- Na2Ga7Ge [P-4m2]: DFT-r2SCAN v$_F$ 9.18 10⁵ m/s, unscreened plasma frequency along a 5.95 eV, plasma frequency along the b axis 5.95 eV, ω$_p$,c 1.95 eV